When an In atom (bonded to 4 O at 2.15 to 2.28 Å; 1.9 Å from the defect's centre; 4.1 Å into the amorphous InGaZn4O7 from the interface) at an O vacancy (charge 0; 5.5 Å into the amorphous InGaZn4O7 from the interface) in a stack of amorphous HfO2 on amorphous InGaZn4O7 is calculated with HSE06 (remark: one small model of the interface), the intrinsic-atomic-orbital (IAO) charge of In (ground state) is 0.51 e.